Pca2₁ HfO2 with Sc on 3.12% and Nb on 3.12% of the cation sites, zero stress, single Hf30ScNbO64 SQS cell, homogeneous polarization switching with polar and spacer layers interchanged; DFT-PBEsol (remark: not checked against measurements; another path to the same state is lower); energy barrier to polarisation reversal, ΔE_b: 84.1 meV per formula unit
La–Al co-doped polar o-phase HfO2 (Pca2_1) with La on 3.12% and Al on 3.12% of cation sites, compensated by vacancies on 1.56% of O sites, stress-free, one Hf30LaAlO63 SQS, homogeneous ferroelectric reversal along the tetragonal-mediated path; DFT (LDA) (remark: not checked against measurements; the tetragonal structure is distorted); energy barrier to polarisation reversal, ΔE_b: 50.4 meV per formula unit; energy difference between the reversed and initial states at fixed dopant positions: 24.9 meV per formula unit; spontaneous polarization P_s (half the switched charge along c): 51.3 μC/cm2